Simulation summary

CCSD(T)//ωB97X-D3(BJ) run on gas-phase ligand exchange between RhHF5 and SiH4 to form RhH2F4 and SiH3F (remark: not checked against measurements; a large T1 diagnostic; a species has a lower, rearranged form; a species is a high-lying quartet, not what would really form) finished: molar reaction enthalpy ΔrH at T = 298 K = -226.1 kJ/mol
DD-PBE0 on HSE06 geometries run on monoclinic HfO2, complex of Nb substituting for Hf and interstitial F (Nb_{Hf}–F_{i}), charge -2, spin 1, about C1 symmetry, nucleus: F with 3 Hf at 2.19 to 2.40 Å and 5 O at 2.28 to 2.51 Å, part of the defect, 3.26 Å from the atom with the most spin finished: Fermi contact hyperfine constant for ¹⁹F = 1.47 MHz, anisotropic hf coupling A_aniso of ¹⁹F (A∥ = A_iso + 2A_aniso) = 2.95 MHz, spin density integrated over the atom's Voronoi cell = 0.007 electrons
HSE06 run on HfZrO4 (Pc, #7), complex of F substituting for O and W substituting for Hf (FO–WHf), polar orthorhombic phase, Hf and Zr in alternate (001) planes, charge -1, spin 1, on the O site with 2 Hf and 1 Zr at a mean 2.11 Å, about C1 symmetry, nucleus: Hf with 7 O at 2.06 to 2.21 Å, 3.18 Å from the atom with the most spin finished: spin density integrated over the atom's Voronoi cell = 0.030 electrons, Nd↑ − Nd↓ in the atom's PAW sphere = 0.024 electrons
r2SCAN+rVV10//rev-vdW-DF2 run on the reaction SiH4* → SiH3* + H* on Si-terminated tetragonal MoSi2(112) precovered with 8.1 Cl per nm², 1.24 nm² cell (remark: the same calculation in rev-vdW-DF2 missed its lab check on clean surfaces' barriers; the layer has a lower arrangement that the search missed; the surface itself rearranges; the layer rearranges into a higher form than its reference, and a lower one may exist; may include a further rebuilding of the surface; a lower path, on which other bonds change too, may exist) finished: ETS relative to the gas-phase reactant = 0.90 eV, difference in gas-referenced transition-state energy between the covered and clean surfaces (covered − clean) = 0.73 eV
DD-PBE0 on HSE06 geometries run on monoclinic ZrO2, complex of Ga substituting for Zr and Ta substituting for Zr (GaZr–TaZr), charge -1, spin 1/2, about C1 symmetry, nucleus: O with 1 Ta at 2.03 Å and 2 Zr at 2.09 to 2.12 Å, 2.03 Å from the atom with the most spin finished: a_iso(¹⁷O) = 3.65 MHz, A_dip(¹⁷O) (A∥ = A_iso + 2A_dip) = -3.97 MHz, eQV_zz/h at the ¹⁷O nucleus = 2.38 MHz, spin density integrated over the atom's Voronoi cell = 0.045 electrons
ωB97X-D3(BJ) run on intermediate of the gas-phase ligand exchange Rh(MeCp)(chd) + AlCl3 → Rh(chd)Cl + Al(MeCp)Cl2, singlet, with both the old and the new bonds; chd: 1,3-cyclohexadiene finished: S − S(separated reactants) at 298 K and 1 bar = -181.9 J/(mol K), Rh–Cl distance for the extra bond between the two reactants = 2.58 Å, Mayer bond order (MBO) of the additional Rh–Cl bond linking the reactants = 0.37, Hirshfeld group charge Q of the atoms originating from the first reactant = 0.22 e
PBEsol on r2SCAN+rVV10 geometries run on a shorted capacitor of wurtzite Ga0.67Sc0.33N (0001) between B-ended ZrB2(0001) electrodes, 8 cation planes thick, ordered alloy with zigzag chains of the rarer cation, AlB2-type ZrB2 strained to fit the film, abrupt single-domain model (remark: the same calculation in HSE06 missed its lab check) finished: electron barrier height for polarization directed away from the interface = 1.07 eV, electron barrier Φe at the interface with positive bound polarization charge = 1.96 eV, p-type SBH (polarization away from the interface) = 1.99 eV, Schottky barrier for holes ΦBp (P toward the contact) = 1.10 eV
r2SCAN-D4/SMD//B3LYP-D4 run on aqueous cleavage of the Ti-N bond of Ti(OOH)(OH)2-NHTi(OH)3 (a cluster model of titanium nitride in peroxide) by F⁻, 3 further explicit waters, etchant at 1 mol/L, a path on which the metal first binds the new group (remark: this method missed its lab check; the change with temperature is unreliable; the metal has fewer neighbors than in many solids, so may react far more easily than its film; the metal may hold too few waters; ωB97M-V's barriers on metals are below measured ones; forms with a further bridge, which can be much lower, were left out) finished: log10(k_Eyring/s⁻¹) per bond at 80 °C with 1 mol/L etchant = 7.9